Within PBEsol, Na2CuPS4 (space group I-4, tetragonal) is found to have a lowest optical phonon at the zone centre (negative if imaginary) of 55.37 cm⁻¹, a mean electronic relative permittivity of 5.716, a long-wavelength refractive index (mean over directions) of 2.391 and a birefringence (extraordinary less ordinary index) of -0.096.
Within MACE-MPA-0 (machine-learned potential), TiAlO3 (space group R-3) (+1% biaxial strain in the (0001) plane, other dimensions held) is found to have a lowest optical phonon at the zone centre (negative if imaginary) of 161.7 cm⁻¹.
Within vdW-DF3-opt2, D022 TaAl3 (-1.5% (100) biaxial strain) is found to have a lowest optical phonon at the zone centre (negative if imaginary) of 166.3 cm⁻¹.
Within LDA, NOCl (space group P21/c) (at 6 GPa) is found to have a lowest optical phonon at the zone centre (negative if imaginary) of 65.75 cm⁻¹.
AlSb (space group P63/mmc, hexagonal) was studied in HSEsol, where its lowest optical phonon at the zone centre (negative if imaginary) equals 111.2 cm⁻¹.
MoB3 (space group R-3m, rhombohedral) was studied in HSE06, where its lowest optical phonon at the zone centre (negative if imaginary) equals 263.8 cm⁻¹.
Within r2SCAN, MoPt (space group Pmma, orthorhombic) is found to have a lowest optical phonon at the zone centre (negative if imaginary) of 95.80 cm⁻¹.
CrB-type TaB (sheared by +3% between the [100] and [010] axes) was studied in r2SCAN, where its lowest optical phonon at the zone centre (negative if imaginary) equals 169.0 cm⁻¹.
Within r2SCAN, KNa2SbSeS3 (space group Cm, monoclinic) is found to have a lowest optical phonon at the zone centre (negative if imaginary) of 62.81 cm⁻¹, a mean electronic relative permittivity of 4.038 and a long-wavelength refractive index (mean over directions) of 2.009.
Zn5S2Se2Te (space group R3m, rhombohedral) was studied in MACE-MPA-0 (machine-learned potential), where its lowest optical phonon at the zone centre (negative if imaginary) equals 32.16 cm⁻¹.
LiAgAl2 (space group P4/mmm, tetragonal) was studied in PBEsol, where its lowest optical phonon at the zone centre (negative if imaginary) equals 140.6 cm⁻¹.
MnZn5 (space group Cmmm, orthorhombic) was studied in HSE06, where its lowest optical phonon at the zone centre (negative if imaginary) equals 108.2 cm⁻¹.